Calculated properties

* hexagonal CaLuS2 in P63/mmc: LDA+SOC D(E) averaged from about 0.2 eV below to about 0.2 eV above EF 0.344 states/eV per atom
* trigonal ScInAlN3 in P3m1, (0001) biaxial strain, ε = +2%: RS-DDH theoretical lowest direct bandgap 3.122 eV